Simulation summary

Ga₆Sn intermetallic [P4/nbm], (101) facet, 9.4-Å-thick slab | hybrid DFT (HSE06) (remark: doubtful) | DOS near EF (about ±0.2 eV) 0.349 states/eV per atom
MgTi4Rh5 [P4/mmm], (110) surface, 8.8 Å film | hybrid DFT (HSE06) | DOS near EF (about ±0.2 eV) 0.331 states/eV per atom
(001)-oriented orthorhombic YPdAl surface, 11.5-Å-thick slab | HSE03 | DOS near EF (about ±0.2 eV) 0.594 states/eV per atom
Sr2GdO4 [Pbam], (010) surface, 10.0 Å film | DFT (r2SCAN) | DOS near EF (about ±0.2 eV) 0.399 states/eV per atom | electron spin polarization in an energy window around EF 99.97 % | maximum atom-resolved spin moment 6.621 Bohr magnetons
Sr₃In₄Ga₂ intermetallic [C2/m] | SG4 | DOS near EF (about ±0.2 eV) 0.408 states/eV per atom
zirconium tantalum selenide (Zr₂TaSe₆) [R-3], 2D sheet, 2-layer | rVV10 (remark: doubtful: the average over energy may be far from the value at the Fermi level itself, and can even change the other way) | DOS near EF (about ±0.2 eV) 0.445 states/eV per atom
MgNi₂In intermetallic [P6₃/mmc] | HSEsol | DOS near EF (about ±0.2 eV) 0.388 states/eV per atom
strontium magnesium tin silicide (SrMg₂SnSi) [I4mm] | hybrid DFT (HSE06) | DOS near EF (about ±0.2 eV) 0.223 states/eV per atom
Sc6Sn2O [Fm-3m], (111) surface, 10.2 Å film | DFT (LDA) | DOS near EF (about ±0.2 eV) 1.319 states/eV per atom
Fe₈Sn intermetallic [I4/mmm] | DFT (PBEsol) | DOS near EF (about ±0.2 eV) 1.181 states/eV per atom | electron spin polarization in an energy window around EF 17.18 % | maximum atom-resolved spin moment 1.528 Bohr magnetons
AgCuAu₂Sn₂ intermetallic [Cmme], (010) facet, 13.3-Å-thick slab | HSEsol | DOS near EF (about ±0.2 eV) 0.337 states/eV per atom
FePt₂Zn intermetallic [P4/mmm], (110) facet, 9.8-Å-thick slab | mBEEF | DOS near EF (about ±0.2 eV) 0.546 states/eV per atom | electron spin polarization in an energy window around EF -43.71 % | maximum atom-resolved spin moment 3.376 Bohr magnetons
CoPt₂Ni₃ intermetallic [P-3m1], (10-10) facet, 6.8-Å-thick slab | DFT (r2SCAN) | DOS near EF (about ±0.2 eV) 0.928 states/eV per atom | electron spin polarization in an energy window around EF -61.16 % | maximum atom-resolved spin moment 2.189 Bohr magnetons
CuAl₄ intermetallic [R-3m], (0001) facet, 11.1-Å-thick slab | r²SCAN+D3(BJ) | DOS near EF (about ±0.2 eV) 0.305 states/eV per atom
Nb2Ni7 [C2/m], (001) surface, 11.7 Å film | DFT (PBEsol) | DOS near EF (about ±0.2 eV) 0.934 states/eV per atom
hafnium zirconium niobium nitride (HfZr₂NbN₄) [R-3m], (11-20) facet, 4.8-Å-thick slab | DFT (PBEsol) | DOS near EF (about ±0.2 eV) 0.644 states/eV per atom
SrNi2In2, (001) film, about 10 Å thick (on the ordered crystal's own axes), with Tl for the outermost In | BLYP (remark: doubtful) | DOS near EF (about ±0.2 eV) 0.679 states/eV per atom
TaMo intermetallic [C2/m], (010) facet, 9.0-Å-thick slab | r²SCAN+SOC | DOS near EF (about ±0.2 eV) 0.804 states/eV per atom
LaRhNiGa₂ intermetallic [P4/nmm] | DFT (PBEsol) | DOS near EF (about ±0.2 eV) 0.585 states/eV per atom | Voigt–Reuss–Hill shear modulus 38.49 GPa | isotropic Young's modulus in the Voigt–Reuss–Hill (VRH) scheme 104.3 GPa | elastic tensor component C11 174.9 GPa | elastic tensor component C12 85.71 GPa | elastic tensor component C13 95.99 GPa
titanium vanadium germanide (Ti₄VGe₃) [I4/mcm], (101) facet, 4.4-Å-thick slab | hybrid DFT (HSE06) | DOS near EF (about ±0.2 eV) 0.693 states/eV per atom
CrTiSiN [R3m] | DFT (PBEsol) | DOS near EF (about ±0.2 eV) 0.948 states/eV per atom | Fermi velocity averaged over the Fermi surface 2.209 10⁵ m/s | electron spin polarization in an energy window around EF -2.77 % | maximum atom-resolved spin moment 0.368 Bohr magnetons
Ca2LaCu [P4mm] | DFT (PBEsol) | DOS near EF (about ±0.2 eV) 1.262 states/eV per atom | Fermi velocity averaged over the Fermi surface 2.195 10⁵ m/s | Voigt–Reuss–Hill shear modulus 15.41 GPa | isotropic Young's modulus in the Voigt–Reuss–Hill (VRH) scheme 38.91 GPa | elastic tensor component C11 55.72 GPa | elastic tensor component C12 12.98 GPa
Mn₂Fe₃Ni₂ intermetallic [C2/m], (100) facet, 14.8-Å-thick slab | DFT (r2SCAN) (remark: not the ground state) | DOS near EF (about ±0.2 eV) 0.819 states/eV per atom | electron spin polarization in an energy window around EF -34.26 % | maximum atom-resolved spin moment 3.380 Bohr magnetons
Ba₈Mg intermetallic [I4/mmm], (110) facet, 10.1-Å-thick slab | DFT (PBEsol) | DOS near EF (about ±0.2 eV) 2.005 states/eV per atom